r2SCAN+rVV10 gives antifluorite dilithium polonide a convex hull distance ΔE_hull of 0.0 meV atom⁻¹, a cohesive energy of 2.88 eV atom⁻¹, a ρ_calc of 4.98 g cm⁻³ and an energy of formation including the spin-orbit interaction of -0.901 eV atom⁻¹.